[ωB97M-V//ωB97X-D3(BJ)] loss of I⁻ from CF3I on gas-phase electron attachment to leave neutral CF3 (remark: not checked against measurements): thermodynamic threshold energy at 0 K = -0.66 eV
[r2SCAN+rVV10] Hf0.5Zr0.5O2:Gd (6.25 cat%) in the monoclinic P21/c phase with compensating V_O on 1.56% of sites, clamped to the polar phase's (111) plane at +2% biaxial strain, in its own lowest orientation, one quasi-random Hf15Zr15Gd2O63 cell: Born effective charge Z* of Gd (average) = 3.96 e, Born effective charge Z* of Hf (average) = 5.16 e, Born effective charge Z* of Zr (average) = 5.25 e, Born effective charge Z* of O (average) = -2.60 e
[GGA-PBEsol] Al5Mo in R-3c, rhombohedral, V_Al–V_Mo complex (remark: the same calculation in r2SCAN missed its lab check on diffusion in compounds): effective energy of formation of the defect at 300 °C, stoichiometric crystal = 2.07 eV
[B3LYP-D4/C-PCM] second transition state in the aqueous oxidation of the Si-H bond of Si(OSiH3)3-H (a cluster model of silicon's native oxide) by H2O2, 3 further explicit waters, etchant at 1 mol/L, multistep oxidation; at this point: H-O forms, Si-H breaks, O-O breaks and H transfer: Si–H distance to the leaving group = 1.588 Å, imaginary frequency (absolute value) = 665 cm-1
[CCSD(T)//ωB97X-D3(BJ)] loss of F⁻ from MoSF2 on gas-phase electron attachment to leave neutral MoSF (remark: not checked against measurements; some of this molecule's thresholds have a large triples correction): thermodynamic threshold energy at 0 K = 1.94 eV
[r2SCAN+rVV10//rev-vdW-DF2] solid Ir(C15H26P)(CO) (C15H26P has SMILES CCP(CC)CC[c-]1c(C)c(C)c(C)c1C), molecular crystal, space group P21/c, 4 formula units per primitive cell (remark: the same calculation in rev-vdW-DF2 missed its lab check on differences between like compounds): ΔE_sub (static, no vibrations) = 140.0 kJ/mol, sublimation enthalpy at 298 K, estimated as the static lattice energy magnitude minus 2RT = 135.0 kJ/mol
[r2SCAN on r2SCAN+rVV10 geometries] C substituting for N at the 180° domain wall on (21-30) in wurtzite AlN, an IDB* with a kink every 2½ cells, whose step moves those kinks, at +4% biaxial strain across the polar axis, charge -1, one defect per 83 Å² of wall (remark: not checked against measurements; uncorrected for its images' field, which can attract the wall): defect–domain-wall binding energy (positive = attractive) = 0.050 eV, magnitude of the defect energy difference between the two domains = 0.000 eV
[r2SCAN+rVV10//rev-vdW-DF2] MoSi2(s) formation via MoCl5(g) + 13/2 SiHCl3(g) → MoSi2(s) + 9/2 SiCl4(g) + 13/2 HCl(g) (remark: this method missed its lab check, putting depositions too far uphill): electronic reaction energy ΔEr = 0.47 eV, reaction free energy at 200 °C with each gas at 1 bar = -1.25 eV, reaction free energy at 300 °C with each gas at 1 bar = -1.59 eV, reaction free energy at 400 °C with each gas at 1 bar = -1.92 eV